An O atom (neighbours Ga at 1.80 Å (which has 4 O), In at 2.09 Å (5 O), In at 2.23 Å (6 O); 2.73 Å from the defect) at an O vacancy holding two H (charge 0; as two H on metals; the missing O was bonded to 2 In and 1 Zn; nearest metals In at 2.0 Å, Zn at 2.1 Å, In at 2.1 Å, Zn at 3.6 Å and Zn at 3.6 Å) in amorphous InGaZnO4 with a low mass density of 5.53 g cm⁻³ was studied in r2SCAN (remark: not checked against measurements; a learned potential made the glass; with the core hole its sign may differ), where its initial-state chemical shift of the O 1s binding energy from its mean in the defect-free film equals -0.19 eV and its initial-state oxygen 1s core-electron binding energy minus that of the same atom without the defect equals -0.42 eV.